First-principles data

| Crystal | Symmetry | Case | Theory | Remark | Result |
|---|---|---|---|---|---|
| tetragonal SrLa2Se4 | I-42d, tetragonal | 600 K | r2SCAN+rVV10 | - | ω at 50% κph accumulation (100 nm grains) 52 cm-1; ω at 90% κph accumulation (100 nm grains) 135 cm-1 |
| monoclinic Ca6TeSe5 | C2/m, monoclinic | - | r2SCAN+rVV10 | - | largest phonon frequency in the Brillouin zone 264 cm-1; frequency of the highest longitudinal optical (LO) mode at the Γ point 264 cm-1; average phonon wavenumber 149 cm-1; Debye temp. (from avg. phonon frequency) 286 K; width of the largest phonon bandgap 0 cm-1; zero-point energy correction 27.7 meV atom⁻¹ |
| monoclinic BaTeO3 | P2_1/m, monoclinic | - | HSE06 | - | ε_inf 3.49; refractive index 1.87; n_max − n_min 0.142; reflectivity below the band gap 0.092; electronic polarizability 10.2 Å³ per formula unit |
| tetragonal Hf2Ni2AlSb | I-42d, tetragonal | hole carriers | HSE06 + spin-orbit coupling | - | Seebeck coefficient at 900 K and a carrier concentration of 1e+18 cm⁻³ -209 μV K⁻¹; Seebeck coefficient at 900 K and a carrier concentration of 1e+19 cm⁻³ 69 μV K⁻¹; Seebeck coefficient at 900 K and a carrier concentration of 1e+20 cm⁻³ 365 μV K⁻¹; Seebeck coefficient at 900 K and a carrier concentration of 1e+21 cm⁻³ 188 μV K⁻¹ |
| C40 CrSi2 | P6_222, hexagonal | silicon 2p core state, reference: silicon, in space group 227 | r2SCAN | - | core-level-to-VBM binding energy difference 99.60 eV; shift in binding energy 0.81 eV; ΔBE (initial-state contribution) 0.93 eV; relaxation contribution to the binding energy shift -0.11 eV |
| rhombohedral Li8TaNb7O24 | R3, rhombohedral | - | r2SCAN | - | thermal pressure slope ∂Pth/∂T along a at 300 K 4.4 MPa/K; b-axis thermal pressure coefficient at 300 K 4.4 MPa/K; thermal pressure slope ∂Pth/∂T along c at 300 K 3.0 MPa/K |
| orthorhombic Ba2Sr2Fe4O11 | Cmmm, orthorhombic | 600 K | r2SCAN+U | - | median mean free path of heat-carrying phonons 10 nm; median phonon group velocity (heat-carrying modes) 3.3 km s⁻¹; median heat-carrier lifetime 2.5 ps |
| Au3AsS3 | R3c | at 600 K | r2SCAN | - | percentage ratio of third-order to harmonic forces under classical thermal sampling 28; four-phonon scattering as a percentage of all scattering of heat-carrying phonons 46; percentage of κ_lat carried by phonon coherences 32 |
| tetragonal TiCu2P | I4_1/amd, tetragonal | copper 2p core state, reference: copper, in space group 225 | r2SCAN | - | EB referred to the Fermi level 933.20 eV; shift in binding energy 0.50 eV; ΔBE (initial-state contribution) 0.51 eV; relaxation contribution to the binding energy shift -0.01 eV |
| rock-salt CeN | - | 300 K | r2SCAN | - | median mean free path of heat-carrying phonons 47 nm; median phonon group velocity (heat-carrying modes) 2.7 km s⁻¹; median heat-carrier lifetime 16 ps |
| monoclinic LiBa2Fe2N3 | C2/c, monoclinic | - | r2SCAN and HSE06 | - | static relative permittivity 16.9 |
| monoclinic ordered Ba0.5Ca2.5As2 | C2/m, monoclinic | - | r2SCAN+rVV10 | has imaginary modes | maximum imaginary frequency in the phonon spectrum (given as negative) -45 cm-1; largest phonon frequency in the Brillouin zone 259 cm-1; frequency of the highest longitudinal optical (LO) mode at the Γ point 259 cm-1 |
| tetragonal Sr2Ca2P2O | I4/mmm, tetragonal | - | r2SCAN | - | vib. free energy (50 K) 36 meV atom⁻¹; vib. free energy (100 K) 33 meV atom⁻¹; vib. free energy (200 K) 16 meV atom⁻¹; vib. free energy (298 K) -11 meV atom⁻¹; vib. free energy (600 K) -136 meV atom⁻¹; vib. free energy (1000 K) -361 meV atom⁻¹ |
| rhombohedral ordered ZnTe0.25Se0.75 | R3m, rhombohedral | hole carriers | r2SCAN + spin-orbit coupling | The undoped crystal's own electrons and holes change the coefficient by 10 μV/K or more up to 10¹⁸ per cm³ at 900 K, and the second set's often at heavier doping and lower temperature too. Those values hang on the gap, and on giving electrons and holes the same relaxation time. r2SCAN usually makes a gap too narrow. HSE06 gives these bands a gap of 1.24 eV | highest power factor normalised by the relaxation time at 300 K 3.8 ×10¹⁰ W/(m K² s); highest power factor normalised by the relaxation time at 600 K 6.7 ×10¹⁰ W/(m K² s); highest power factor normalised by the relaxation time at 900 K 9.3 ×10¹⁰ W/(m K² s) |
| alpha-Sr2GeN2 | - | - | r2SCAN | - | vib. free energy (50 K) 46 meV atom⁻¹; vib. free energy (100 K) 44 meV atom⁻¹; vib. free energy (200 K) 29 meV atom⁻¹; vib. free energy (298 K) 5 meV atom⁻¹; vib. free energy (600 K) -108 meV atom⁻¹; vib. free energy (1000 K) -316 meV atom⁻¹ |
| Mn3(BO3)2 | Pnnm | - | PBEsol+U | without LO-TO splitting | highest Γ-point phonon frequency 1255 cm-1 |
| orthorhombic CaAl2Se4 | Cccm, orthorhombic | hole carriers | HSE06 + spin-orbit coupling | - | highest power factor normalised by the relaxation time at 300 K 15 ×10¹⁰ W/(m K² s); highest power factor normalised by the relaxation time at 600 K 33 ×10¹⁰ W/(m K² s); highest power factor normalised by the relaxation time at 900 K 47 ×10¹⁰ W/(m K² s) |
| triclinic Ba2WN3 | P-1, triclinic | - | r2SCAN | - | vib. free energy (50 K) 52 meV atom⁻¹; vib. free energy (100 K) 48 meV atom⁻¹; vib. free energy (200 K) 31 meV atom⁻¹; vib. free energy (298 K) 5 meV atom⁻¹; vib. free energy (600 K) -114 meV atom⁻¹; vib. free energy (1000 K) -327 meV atom⁻¹ |
| tetragonal Ag2MgSnS4 | I-4, tetragonal | - | r2SCAN | - | mean vibrational wavenumber of the Ag sublattice 65 cm-1; mean vibrational wavenumber of the Mg sublattice 253 cm-1; mean vibrational wavenumber of the Sn sublattice 143 cm-1; mean vibrational wavenumber of the S sublattice 242 cm-1 |
| beta-ZrI2 | - | hole carriers | HSE06 + spin-orbit coupling | - | Seebeck coefficient at 900 K and a carrier concentration of 1e+18 cm⁻³ -36 μV K⁻¹; Seebeck coefficient at 900 K and a carrier concentration of 1e+19 cm⁻³ 206 μV K⁻¹; Seebeck coefficient at 900 K and a carrier concentration of 1e+20 cm⁻³ 318 μV K⁻¹; Seebeck coefficient at 900 K and a carrier concentration of 1e+21 cm⁻³ 155 μV K⁻¹ |
| PKU-5 (Al4B6O15) | - | at 600 K | r2SCAN | - | a-axis lattice thermal conductivity of a single 100 nm grain 3.6 W/mK; lattice contribution to the thermal conductivity along b within one grain of size 100 nm 3.6 W/mK; lattice thermal conductivity along the c axis within a single 100 nm grain 7.6 W/mK |
| hexagonal Ba4OBr6 | P6_3mc, hexagonal | - | r2SCAN+rVV10 | - | wavenumber shift per unit pressure of the highest-lying mode 8.0 cm-1/GPa; Grueneisen coefficient of the highest-lying vibrational mode 0.77; smallest Gruneisen parameter of phonon modes at 50 cm-1 and above 0.3; elastic bulk modulus 31 GPa |
| orthorhombic Au2GeS3 | Cmc2_1, orthorhombic | - | r2SCAN and r2SCAN+rVV10 | signs depend on the cell's orientation | linear electro-optic coefficient r23 1.95 pm/V; linear electro-optic coefficient r13 1.82 pm/V; linear electro-optic coefficient r42 1.79 pm/V; linear electro-optic coefficient r51 1.53 pm/V; linear electro-optic coefficient r33 0.26 pm/V |
| SrAl4O7 | C2/c | electrons | r2SCAN + spin-orbit coupling | - | highest power factor normalised by the relaxation time at 300 K 2.7 ×10¹⁰ W/(m K² s); highest power factor normalised by the relaxation time at 600 K 7.7 ×10¹⁰ W/(m K² s); highest power factor normalised by the relaxation time at 900 K 14 ×10¹⁰ W/(m K² s) |
| orthorhombic Sc2TeSe2 | Immm, orthorhombic | - | r2SCAN+rVV10 | - | per cent change in a-axis length for a unit-cell volume change of 1 per cent 0.27; percentage b-axis strain at 1% volumetric strain 0.19; % change in c per 1% change in cell volume 0.54 |
| orthorhombic Ba2MgBi2 | Cmc2_1, orthorhombic | - | r2SCAN+rVV10 | - | rms atomic displacement of barium per Cartesian direction at 0 K 0.043 Å; rms atomic displacement of magnesium per Cartesian direction at 0 K 0.065 Å; rms atomic displacement of bismuth per Cartesian direction at 0 K 0.038 Å |
| monoclinic AgBSe2 | C2/c, monoclinic | - | r2SCAN + spin-orbit coupling | - | undoped electrical conductivity over relaxation time at 900 K 0.0026 ×10¹⁸ per Ω m s |
| Zn4B6O12Te | I-43m | - | r2SCAN | - | k²_max (thickness-shear mode) 0.0 %; largest effective transverse piezoelectric coefficient of a clamped film 0.04 C/m²; maximum piezoelectric energy-harvesting figure of merit (FOM) 0.02 GPa |
| rhombohedral YScO3 | R-3, rhombohedral | - | r2SCAN | - | E_f -3.81 eV per atom |
| triclinic ZnInGaTeSe3 | P1, triclinic | - | r2SCAN+rVV10 | - | average on-site force constant of Zn 93 N/m; average on-site force constant of In 137 N/m; average on-site force constant of Ga 148 N/m; average on-site force constant of Te 122 N/m; average on-site force constant of Se 123 N/m |
| orthorhombic CrBON | Pmc2_1, orthorhombic | 600 K | r2SCAN | - | a-axis lattice thermal conductivity of a single 100 nm grain 16 W/mK; lattice contribution to the thermal conductivity along b within one grain of size 100 nm 5.7 W/mK; lattice thermal conductivity along the c axis within a single 100 nm grain 6.6 W/mK |
| monoclinic VSe4 | C2/c, monoclinic | - | r2SCAN+rVV10 | may be too low, without LO-TO splitting | largest phonon frequency in the Brillouin zone 343 cm-1 |